Simulation summary

| formula | symmetry | functional | result |
|---|---|---|---|
| tantalum manganese ruthenium boride (Ta2MnRu5B2) | P4/mbm | DFT-r2SCAN | DOS at the Fermi level (SOC included) 0.35 per eV per atom; E_coh with spin-orbit coupling 6.63 eV per atom |
| ScRh6Ge4 | P-6m2 | DFT-r2SCAN | germanium 4p occupation number per atom 2.7; occupied Ge 4p band center relative to the Fermi level -4.13 eV |